DFT results

revPBE run on Li2HfWO6 in P4/m finished: volume = 12.0 Å³/atom
PET-OMat-S (machine-learned potential) run on NiCu3 in I4/mmm finished: energy of formation = 0.01 eV/atom
PBE run on Si6CGe5 in P3m1, external pressure of 2 GPa finished: lattice constant a = 3.814 Å, lattice constant c = 18.75 Å, density = 3.822 g/cm³, mean distance to the nearest neighbour = 2.280 Å, shortest distance from Si to its first shell of neighbours = 1.902 Å, longest distance from Si to its first shell of neighbours = 2.403 Å
PBE run on ReMoO6 in P4/mnc (remark: doubtful: it includes the strain energy of another functional's geometry) finished: energy relative to the P4212 order = -11.23 meV/atom
PBEsol run on ordered Sn0.25Ge0.625Si0.125 in I-42m, +1% (001) biaxial strain finished: energy relative to the unstrained cell = 1.533 meV/atom, mean in-plane stress, positive in tension = 1.033 GPa
PBE run on SrAl2TiO6 in Imm2, -3% (010) biaxial strain finished: mean in-plane stress, positive in tension = -9.882 GPa
PET-OMat-S (machine-learned potential) run on PbMoCSn in P3m1 finished: volume = 21.6 Å³/atom
SevenNet-l3i5 (machine-learned potential) run on Gd2TiAlO6 in P4/mmm (remark: without LO-TO splitting) finished: top optical phonon = 781 cm-1